First-principles data

Task: estimate the r2SCAN result for Be(Ga)–Hᵢ in CuAu-I ordered As₂GaIn (#115) (In and Ga in alternate (001) planes (the real alloy is mostly random), charge 0, Cs symmetry, local vibrational mode: the 4th highest of 6, a bend or wag of H across its bonds to As and Be) (remark: the cell may be too small).
Answer: isotope shift of the harmonic wavenumber (D in place of the defect's H) -133.9 cm-1 and harmonic H/D wavenumber ratio (D in place of the defect's H) 1.371

Task: estimate the PBEsol result for a cluster of 6 copper atoms on hydroxylated monoclinic HfO₂(1̄11) with terminal and bridging OH densities of 2.3 and 2.3 per nm² (lowest-energy structure found, unreacted with the surface) (remark: the same calculation in r2SCAN+rVV10 missed its lab check).
Answer: binding energy per atom against isolated adatoms (positive if bound) 1.28 eV

Task: estimate the HSE06 result for Ta(Hf)–Y(Zr) in HfO₄Zr (#7) (polar orthorhombic phase, Hf and Zr in alternate (001) planes, charge +1, spin 1/2, about C1 symmetry, nucleus: Ta with 7 O at 1.92 to 2.26 Å, part of the defect, 4.84 Å from the atom with the most spin) (remark: transition-metal guests' couplings missed their lab check; a lower, rearranged state exists; the PAW potential made test molecules' isotropic parts too large; the isotropic part lacks core polarization; in a test radical the isotropic part was over 25% off the all-electron value).
Answer: principal ¹⁸¹Ta hyperfine value (smallest in size) 0.06 MHz, principal ¹⁸¹Ta hyperfine value (middle in size) 0.17 MHz and principal ¹⁸¹Ta hyperfine value (largest in size) 0.57 MHz

Q: What does r2SCAN-D4//ωB97X-D3(BJ) give for the gas-phase ligand exchange between Nb(N(CH₃)₂)5 and SiH₂Cl₂ giving Nb(N(CH₃)₂)4Cl and SiH₂ClN(CH₃)₂ (remark: not checked against measurements)?
A: The reaction enthalpy at 298 K is -78.2 kJ/mol.

Q: What does PBEsol give for the band of the antisymmetric Ge-H stretch of GeH2 bonded to two Ge (one mode per cell) at the reacting site after the step Ge2H6(g) → Ge2H5* + H* (at the two atoms of one dimer (bare Ge and bare Ge)) on otherwise H-terminated Si(001)-2×1 (2.4 nm² supercell) (remark: the product may have lower forms)?
A: The harmonic wavenumber is 2066 cm-1.

Q: What does HSE06 give for a Sr(Al) center in 2H-AlN (charge 0, spin 1/2, about Cs symmetry, nucleus: Sr with 5 N at 2.28 to 2.95 Å, part of the defect, 2.28 Å from the atom with the most spin)?
A: The quadrupole coupling eQVzz/h of ⁸⁷Sr is 64.5 MHz, the field-gradient asymmetry η is 0.30, the net spin on the atom (in its Voronoi cell) is 0.054 electrons, the net p spin on the atom (in its PAW sphere) is 0.028 electrons, the net d spin on the atom (in its PAW sphere) is 0.049 electrons and the net f spin on the atom (in its PAW sphere) is 0.005 electrons.

Task: estimate the HSE06 ΔSCF on r2SCAN+rVV10 geometries result for an N atom (in C2H7Cl2HfN2; bonded to N, 2 C and Hf) of the adsorbed product of the step O-HfCl3* + Me2NNH2 → O-HfCl2(NHNMe2)* + HCl (earlier: HfCl4 binds at O-H and loses Cl as HCl) on OH-terminated α-cristobalite SiO₂(101) bearing 4.9 single Si–OH groups per square nanometer (surface concentration Γ = 0.61 nm⁻²) (remark: its lab check passed, but had no case like this; the product may have lower forms).
Answer: core-level N 1s binding energy (from the vacuum level of the adsorbate-free surface, calibrated to one measured line) 406.08 eV

Task: estimate the HISS result for B(C)–Mg(Si) in 4H-CSi (cubic-like C and Si lattice sites, q = +1: m_tot = 2 μ_B, q = 0: m_tot = 1 μ_B, metastable geometry used for q = 0) (remark: one charge is never the lowest (negative U); this method missed its lab check).
Answer: transition level above valence band (+1/0) 2.72 eV and transition level below conduction band (+1/0) 0.96 eV

Q: What does r2SCAN give for Ge(C)–N(C) in diamond (C) (charge 0, Cs symmetry, atom: the defect's N, with 2 C and 1 Ge as neighbours)?
A: The single-atom (Einstein) wavenumber (stiffest axis, with all other atoms held) is 1062 cm-1, the single-atom (Einstein) wavenumber (middle axis, with all other atoms held) is 981 cm-1 and the single-atom (Einstein) wavenumber (softest axis, with all other atoms held) is 691 cm-1.

Task: estimate the r2SCAN molecular dynamics result for a recoil event initiated on the nitrogen sublattice of BN (#216) (individual trajectory, 184-atom cell, T = 0 K, struck atom bound to 4 B atoms and given 32.6 eV of kinetic energy, directed about 3° from [111] and 68° from the direction of a bonding partner, B atom 4.7 Å forward along the recoil axis at a lateral offset of 0.2 Å).
Answer: number of vacant B sites left 0.00, number of vacant N sites left 1, number of atoms left out of place (interstitial, shifted or on another element's site) 2, number of atoms that took a like atom's site 0.00 and final distance of the struck atom from its site 2.2 Å

Task: estimate the LAK on r2SCAN geometries result for an O atom (bonded to 4 In; 2.48 Å from the defect) at an O vacancy (charge +2; the missing O was bonded to 4 In; nearest metals In at 2.1 Å, In at 2.1 Å, In at 2.6 Å, In at 3.0 Å and In at 3.5 Å) in In₂O₃ with an amorphous structure (remark: such values missed their lab check; a learned potential made the glass).
Answer: quadrupole coupling C_Q of ¹⁷O 3.61 MHz

Task: estimate the HSE06 on r2SCAN geometries result for interstitial N at the full screw dislocation core in Ge (#227) (Burgers vector 1/2⟨110⟩, line along ⟨110⟩, core structure: glide set, reconstructed with a double period, one defect per 16.1 Å of line) (remark: the same calculation in r2SCAN missed its lab check in Si; an electronic state is unsure).
Answer: binding energy to the dislocation (positive if they attract, Fermi level 0.17 eV above the valence band) 1.74 eV and binding energy to the dislocation (positive if they attract, Fermi level 0.42 eV above the valence band) 2.02 eV

Task: estimate the LAK on r2SCAN geometries result for Ta-substituted R3m InGaZnO₄ (Ga-site fraction 4%, dopant density 4.9×10²⁰ cm⁻³) (crystal with separate Ga and Zn layers, neutral dopants in a periodic supercell, undoped r2SCAN lattice parameters, without SOC) (remark: not checked against measurements).
Answer: shift on doping of the lowest level into which the valence band edge splits -0.435 eV, spectral weight of the lowest level into which the valence band edge splits 8 %, shift on doping of the second-lowest level into which the valence band edge splits -0.002 eV and spectral weight of the second-lowest level into which the valence band edge splits 89 %

Q: What does LAK on r2SCAN geometries give for an O atom (bonded to 1 Ga and 3 Zn at 1.86 to 2.06 Å) in amorphous In-Ga-Zn-O (In:Ga:Zn = 3:1:1) (undefected host, quenched structure no. 5) (remark: such values missed their lab check; a learned potential made the glass)?
A: The quadrupole coupling C_Q of ¹⁷O is -2.81 MHz.

Q: What does r2SCAN+rVV10 give for the reaction Ga(CH3)3(g) → Ga(CH3)2* + CH3* (dissociative adsorption; Ga(CH3)2 goes to the N atom and CH3 to the Ga atom) at two bonded surface atoms (bare Ga and bare N) on clean GaAs(110) (1.35 nm² cell) (remark: not checked against measurements)?
A: The reaction energy (from the separated reactants to the product) is -1.85 eV.

Q: What does r2SCAN give for C on S's site next to a vacancy of S in 2H-MoS2 (P63/mmc) (2H polytype, at the measured lattice, charge -1, Cs but nearly C3v symmetry, local vibrational mode: the 3rd highest of 3)?
A: The share of the mode's kinetic energy (on the defect's C) is 0.72, the share of the mode's kinetic energy (on a Mo 1.96 Å from the defect's C, the highest in share of 3 such) is 0.08, the share of the mode's kinetic energy (on a Mo 1.96 Å from the defect's C, the 2nd highest in share of 3 such) is 0.07, the share of the mode's kinetic energy (on a Mo 1.96 Å from the defect's C, the 3rd highest in share of 3 such) is 0.06 and the angle of the motion from the c axis (for the defect's C) is 3 degrees.

Task: estimate the r2SCAN+rVV10 result for orthorhombic antipolar HfO₂ (space group No. 61, Pbca) containing yttrium on 6.25% of its cation sites and charge-balancing oxygen vacancies on 1.56% of its O sites (epitaxial constraint: polar phase (001), biaxial strain -1%, orientation of lowest energy for this phase, 1 SQS, Hf₃₀Y₂O₆₃) (remark: not checked against measurements).
Answer: shortest edge of the pseudocubic cell 4.984 Å, middle edge of the pseudocubic cell 5.098 Å and longest edge of the pseudocubic cell 5.192 Å

Q: What does harmonic transition-state theory on optB88-vdW//rev-vdW-DF2 give for the reaction Ti(N(CH3)2)3(Cp)* → Ti(cyclo[CCHCHCHCH])(N(CH3)2)3* + H* on Si-terminated C54-TiSi2(111) precovered with 8.8 Si per nm² (1.82 nm² surface supercell) (remark: the same calculation in rev-vdW-DF2 missed its lab check on clean surfaces' barriers; the search may have missed a lower arrangement of the layer; the barrier may be too low, as DFT didn't follow the whole path; may be too fast, as any rise to the separated fragments isn't counted)?
A: The log10 of the forward rate constant in s⁻¹ (200 °C) is 2.2, the log10 of the forward rate constant in s⁻¹ (300 °C) is 4.1, the log10 of the forward rate constant in s⁻¹ (400 °C) is 5.4 and the log10 of the reaction probability per collision from the gas (300 °C) is -3.4.

Task: estimate the rev-vdW-DF2 result for CH₃CHCH₂(ads) → CH₃CHCH(ads) + H(ads) on the Ir(100) surface (remark: not checked against measurements).
Answer: reaction energy (each species adsorbed separately) -0.29 eV

Q: What does RPBE on rescaled r2SCAN geometries give for an unsupported (110) film with a thickness of 0.22 nm, made of Al₃Os₂ (#139) (1-atom-thick layer) (remark: not checked against measurements)?
A: The excess energy over the bulk crystal (0 K) is 1.586 eV/atom and the excess energy per nominal surface area (0 K) is 1.99 J/m².

Task: estimate the r2SCAN on r2SCAN+rVV10 geometries result for a Si atom (in SiH3; bonded to 3 H, and to N of the surface) of reacted SiH4 (split into SiH3 (on N) and H (on Si)) on bare β-Si3N4(10-10) (coverage 0.76 per nm²) (remark: other products may be lower).
Answer: Bader charge of Si (ground state) 2.73 e, Bader charge of Si (with the core hole, counting its charge) 2.06 e and adsorbate's gain of Bader electrons with the core hole (which overstates the charge transfer) 0.36

Task: estimate the PBE0-D3(BJ)/SMD//B3LYP-D4 with no outer waters result for the aqueous conversion of [Ga(C8H4O4)(H2O)4]⁺ (octahedral, singlet, ligand bound by 2 carboxyl O) to [Ga(C8H5O4)(OH)(H2O)4]⁺ (octahedral, singlet, ligand bound by 1 carboxyl O, protonated at carboxyl O) (balanced by liquid water; ligand, in any protonation state: phthalate) (remark: not checked against measurements).
Answer: standard Gibbs energy change at 25 °C 4.8 kJ/mol

Task: estimate the r2SCAN-D4/SMD//B3LYP-D4 with no outer waters and a literature proton hydration energy result for H⁺ release from aqueous [Ru(CH₂N₅)(H₂O)₅]⁺ to form dissolved [Ru(CH₂N₅)(OH)(H₂O)₄] (ligand, in any protonation state: 5-aminotetrazolate) (remark: the same calculation in ωB97M-V/SMD missed its lab check; the method's mean absolute error on like measurements is 4.0 log units).
Answer: pKa at 25 °C 10.1

Task: estimate the LAK ΔSCF on r2SCAN geometries result for an In atom (with a share of the trapped electrons; neighbours O at 2.16, 2.19, 2.27 and 2.32 Å; nearest metal In at 2.99 Å; 2.04 Å from the defect) at an O vacancy holding one H (charge -1; as H on metal; the missing O was bonded to 4 In; nearest metals In at 2.0 Å, In at 2.0 Å, In at 2.5 Å, In at 2.5 Å and Zn at 3.4 Å) in amorphous In-Ga-Zn-O (In:Ga:Zn = 10:1:1) (remark: not checked against measurements; a learned potential made the glass; it may ionize in a larger cell; metals trap two of the electrons, and in HSE06 such forms are almost never as stable as charge +1; without the cell's charged background, about 0.2 eV higher per unit of positive charge).
Answer: core-level In 3d binding-energy shift (relative to its element's mean in the defect-free film) -0.58 eV